We ran PBEsol Born charges on the cell's unreacted Si-H bonds (9, held in place) around the step Si2H5* → SiH* + SiH4(g) (at two bonded surface atoms (Si-Si2H5 and Si-H)) on Si(110) with adsorbed H covering the rest of the surface (in-plane cell area of 1.3 nm²) (remark: not checked against measurements; the product may have lower forms; rough, from few k-points) and found that its summed infrared intensity of their stretches (after the step, field normal to the surface) is 51 km/mol.